Compound, Symmetry, System, Theory, Result
LiScI4, C2/m, "sheet, 4 layers", TM, calculated band gap E_g 1.70 eV
In3GaSb3As, Pm, -, HISS+SOC, electron effective mass m* 0.05 mₑ